* Al1 As2 N2 Sb3 (P3m1): MACE-MPA-0 (machine-learned potential) formation energy -0.02 eV atom⁻¹
* Cd3 Hf1 Rh8 (P3m1): BLYP formation energy -0.27 eV atom⁻¹
* Ag3AuIn8 (I4/m): hybrid DFT (HSE06) (remark: doubtful: it includes the strain energy of another functional's geometry) formation energy -0.09 eV atom⁻¹
* Co3 Fe3 Pd2 (P3m1): DFT (PBEsol) formation energy 0.13 eV atom⁻¹